[r²SCAN+rVV10] α-cristobalite SiO2(101) with 4.9 single silanols per nm², band of the bend of OH bonded to Si (mixed with the Si-O stretch of OH bonded to Si; motion of the slab's own bonds; the higher in wavenumber of 2 such; 4 modes per cell) at the reacting site before the step O-SiMe3* + WF6 → O-WF5* + SiMe3F (earlier: SiMe3(NMe2) binds at O-H and loses NMe2 as HNMe2), 1.6 nm² cell (remark: such values missed their lab check in r2SCAN+rVV10): harmonic wavenumber of the lowest mode in the band = 963 1/cm, upper end of the band's harmonic frequency range = 984 1/cm
[HSE06-D3(BJ)//r²SCAN+rVV10] clean a-InGaZnO4 surface, etch step (*Br)(*O)2ZnBr → the surface without it + ZnBr2(g) (ZnBr2 leaving; once the site has reacted with 2 HBr), at the Zn that starts bonded to O at 1.92, O at 2.03, Br at 2.33 and Br at 2.63 Å, whose 1.92 Å bond breaks, whose 2.03 Å bond breaks, 1.16 nm² cell (remark: not checked against measurements; it's only for a move to another site; one patch of a glass that a learned potential made; other bonds change too): reaction energy to the adsorbed products, before desorption = 0.52 eV
[optB88-vdW//rev-vdW-DF2] reaction TiCpCl3* → TiCl3* + (Cp)* on Si-terminated C54-TiSi2(111) precovered with 7.3 CH3 per nm², periodic surface cell of 1.36 square nanometres (remark: the same calculation in rev-vdW-DF2 missed its lab check on clean surfaces' barriers; the surface itself rearranges; the layer rearranges into a lower form than its reference; counts from the reactant's rearranged layer; the top may be too high, as its layer is in a higher form than the reactant's; may include a further rebuilding of the surface; only an estimate, as no saddle converged): intrinsic activation energy of the surface step, from the adsorbed reactant = 3.17 eV
[r²SCAN with half a core hole] amorphous In-Zn oxide (In:Zn = 1:2), O atom (neighbours Zn at 1.98 Å (which has 5 O), Zn at 1.98 Å (4 O), In at 2.14 Å (5 O), In at 2.17 Å (5 O)), defect-free, quenched sample 3, rearranged to a lower form, 1 eV broadening, energy scale calibrated to ZnO's measured peak (remark: not checked against measurements; a learned potential made the glass): σ_peak (O K-edge absorption, 1st of 4 peaks) = 1.21 Mb, O K-edge absorption cross section at the 2nd of 4 peaks = 0.84 Mb, σ_abs at the 3rd of 4 O K-edge peaks = 0.68 Mb, oxygen K-edge X-ray absorption cross section at peak 4 of 4 = 0.52 Mb
[DFT-r2SCAN] magnesium- and titanium-codoped wurtzite AlN, with 8.33% and 8.33% of cation sites occupied, respectively, Al40Mg4Ti4N48 SQS (one configuration), (0001) film strained biaxially by +3%, homogeneous +P to -P or reverse switching through the layered hexagonal structure (remark: not checked against measurements): ferroelectric switching energy barrier = 131.1 meV per formula unit, energy of the switched state relative to the initial state, with the dopant sites unchanged = 5.2 meV per formula unit, P_s = ΔP/2 along the c axis = 113.2 μC/cm²
[PBEsol ΔSCF on r²SCAN+rVV10 geometries] clean Al(111), C atom (in C5H7O2; bonded to O and 2 C; one of 2 alike) of the adsorbed product of the step Cu(acac)2 → Cu(acac)* + acac*, adsorption density 0.91 nm⁻² (remark: not checked against measurements; the product may have lower forms): C 1s BE shift from C with 4 bonded H neighbors in CH4 vapor (WF of the adsorbate-free surface added) = -0.99 eV
[rev-vdW-DF2] Ir(Me-amd)(CO)2 adsorbed on Ir(111) precovered with 15.5 Zn per nm², 1.61 nm² cell, Me-amd: N,N'-dimethylacetamidinate: internal C-O bond length of the adsorbate = 1.16 Å
[DD-PBE0 on HSE06 geometries] 4H-SiC (P63mc), Ga on Si's site next to O on C's site, 4H polytype, charge 0, spin 1/2, on the hexagonal site of Si and the quasi-cubic site of C, about C1 symmetry, nucleus: Si with 3 C at 1.85 Å, with the most spin: local spin population from Voronoi analysis = 0.355 electrons